r2SCAN gives interstitial H in amorphous In-Ga-Zn oxide (In:Ga:Zn = 1:4:1) (174-atom sample no. 7) (remark: a learned potential made the glass; the activation energy is too high, to judge by measurements) a long-range migration barrier from the lowest-energy site, charge state +1 of 1.24 eV. HSE06 (relaxed in HSE06) gives O vacancy in amorphous In–Ga–Zn–O with a cation ratio In:Ga:Zn of 5:1:6 (N = 162 atoms, sample 6) (remark: a learned potential made the glass; not checked against measurements) a long-range migration barrier from the lowest-energy site, charge state +2 of 0.98 eV. DD-PBE0 gives interstitial H in amorphous In-Ga-Zn oxide (In:Ga:Zn = 1:3:2) (168-atom sample no. 3) (remark: a learned potential made the glass; the activation energy is too high, to judge by measurements) a long-range migration barrier from the lowest-energy site, charge state +1 of 1.86 eV. HSE06 gives oxygen vacancy (V_O) in amorphous indium gallium oxide with In:Ga = 1:1 (N = 180 atoms, sample 2) (remark: a learned potential made the glass; not checked against measurements; corrected for the glass's own relaxation) a long-range migration barrier from the lowest-energy site, charge state +2 of 1.20 eV. HSE06 (relaxed in HSE06) predicts that an O vacancy in amorphous In-Ga oxide (In:Ga = 3:1) (180-atom sample no. 7) (remark: a learned potential made the glass; not checked against measurements) has a long-range migration barrier from the lowest-energy site, charge state +2 of 1.54 eV. HSE06 (relaxed in HSE06) predicts that O vacancy in amorphous In–Ga–Zn–O with a cation ratio In:Ga:Zn of 3:2:1 (N = 174 atoms, sample 6) (remark: a learned potential made the glass; not checked against measurements) has a long-range migration barrier from the lowest-energy site, charge state +2 of 1.46 eV. r2SCAN gives an O vacancy in amorphous In-Ga-Zn oxide (In:Ga:Zn = 1:1:4) (156-atom sample no. 2) (remark: a learned potential made the glass; not checked against measurements; corrected for the glass's own relaxation) a long-range migration barrier from the lowest-energy site, charge state +2 of 1.35 eV. r2SCAN gives hydrogen interstitial (H_i) in amorphous Ga-Zn oxide with Ga:Zn = 2:1 (N = 168 atoms, sample 4) (remark: a learned potential made the glass; the activation energy is too high, to judge by measurements) a long-range migration barrier from the lowest-energy site, charge state +1 of 1.39 eV. HISS gives oxygen vacancy (V_O) in amorphous indium zinc oxide with In:Zn = 1:3 (N = 153 atoms, sample 2) (remark: a learned potential made the glass; not checked against measurements; the highest saddle's energy is only estimated) a long-range migration barrier from the lowest-energy site, charge state +2 of 1.89 eV. DD-PBE0 predicts that oxygen vacancy (V_O) in amorphous gallium zinc oxide with Ga:Zn = 1:5 (N = 150 atoms, sample 1) (remark: a learned potential made the glass; not checked against measurements) has a long-range migration barrier from the lowest-energy site, charge state +2 of 1.41 eV. HSE06 (relaxed in HSE06) predicts that H interstitial in amorphous InGaZnO4 (cooling rate 270 K/ps) (N = 168 atoms, sample 2) (remark: a learned potential made the glass; the activation energy is too high, to judge by measurements) has a long-range migration barrier from the lowest-energy site, charge state +1 of 1.51 eV. HSE06 (relaxed in HSE06) gives interstitial H in amorphous In-Ga-Zn-O with an In:Ga:Zn atomic ratio of 1:2:1 (N = 171 atoms, sample 8) (remark: a learned potential made the glass; the activation energy is too high, to judge by measurements) a long-range migration barrier from the lowest-energy site, charge state +1 of 1.69 eV. HSE06 (relaxed in HSE06) predicts that an O vacancy in amorphous Ga2O3 (180-atom sample no. 5) (remark: a learned potential made the glass; not checked against measurements) has a long-range migration barrier from the lowest-energy site, charge state +2 of 2.12 eV. HISS predicts that interstitial H in amorphous In-Ga-Zn-O with an In:Ga:Zn atomic ratio of 5:1:3 (N = 168 atoms, sample 1) (remark: a learned potential made the glass; the activation energy is too high, to judge by measurements) has a long-range migration barrier from the lowest-energy site, charge state +1 of 1.51 eV. HSE06 (relaxed in HSE06) gives an O vacancy in amorphous In-Zn oxide (In:Zn = 1:1) (162-atom sample no. 1) (remark: a learned potential made the glass; not checked against measurements; corrected for the glass's own relaxation) a long-range migration barrier from the lowest-energy site, charge state +2 of 1.19 eV. r2SCAN gives V_O defect in amorphous In2O3 (N = 180 atoms, sample 6) (remark: a learned potential made the glass; not checked against measurements; corrected for the glass's own relaxation) a long-range migration barrier from the lowest-energy site, charge state +2 of 1.00 eV.